First-principles data

At the SevenNet-l3i5 (machine-learned potential) level, LiPtSn in F-43m shows a V/N of 19.9 A^3/atom.
According to HISS, the (110) surface of In3NP2 in Cmc21 (11.5 Å film) has an IP of 5.87 eV.
According to DFT-PBEsol, the GeIn2Te (110) surface in I-42d (thickness t = 4.5 Å) has a calculated Eg of 1.22 eV.
At the BEEF-vdW level, a neutral oxygen interstitial in WC-type SeZr (54-atom supercell, Se-rich conditions) (remark: doubtful: it includes the strain energy of another functional's geometry) shows a defect formation energy of -3.66 eV.
According to DFT-r2SCAN, the (10-10) surface of TiNiSi in P-62m (15.7 Å film) has a mean nearest-neighbour (NN) spacing of 2.400 angstrom, a height difference between the highest and lowest nuclei in the film of 14.71 angstrom and a minimum interatomic distance of 2.280 angstrom.
At the mTASK level, MgNi2As in Cmcm shows an electronic density of states near the Fermi level (within about 0.2 eV) of 0.416 states/eV per atom.
At the HLE17 level, the BCsH4 (001) surface in F-43m (thickness t = 10.8 Å) shows an IP of 8.08 eV.
At the DFT-r2SCAN level, the Al6RuSi2 (10-10) surface in P-62m (thickness t = 17.5 Å) shows an electronic density of states near the Fermi level (within about 0.2 eV) of 0.216 states/eV per atom.